Computed values

Formula & Space group & System & expt. & Functional & Remark & Work function [eV] \\
\hline
C1 Ge2 Si3 & P3m1, No. 156 & (11$\bar{2}$0) slab, t$_{film}$ = 9.1 Å & - & PBEsol & - & 4.52 \\
ZrGa3 & I4/mmm & (100) surface, 3.9 Å film & - & PBEsol & - & 3.96 \\
zirconium mononitride & - & slab cut parallel to the (10$\bar{1}$0) plane, ~8 Å thick & - & r2SCAN & - & 3.63 \\
TaNbTc2 & - & (110) film, about 9 Å thick, with Ti for the outermost Ta & - & rev-vdW-DF2 & - & 4.70 \\
MgIn & P4/mmm & (110) surface, 18.3 Å film & - & LDA & - & 4.17 \\
C1 N1 Zr2 & R$\bar{3}$m, No. 166 & (11$\bar{2}$0) slab, t$_{film}$ = 9.8 Å & - & PBEsol & - & 3.15 \\
carbon & - & P substitutional (P$_{C}$) in a sheet, 1.39% P substitution & - & PBE & doubtful & 4.17 \\
zinc-blende niobium mononitride & - & (110) slab, t$_{film}$ = 6.7 Å & NbN (phase not stated): work function = 3.92 eV & PBE & - & 4.16 \\
IrCoSi2 & P21 & (100) surface, 9.1 Å film & - & revPBE & - & 4.66 \\
Ag1 Li2 Sn1 & Fm$\bar{3}$m, No. 225 & (110) slab, t$_{film}$ = 9.2 Å & - & PBE & - & 3.56 \\
Nb3 S3 Se2 Te1 & - & ultrathin sheet & - & LDA & doubtful & 5.53 \\
Re2Cr & P-3m1 & (0001) surface, 19.7 Å film & - & PBE & doubtful & 5.03 \\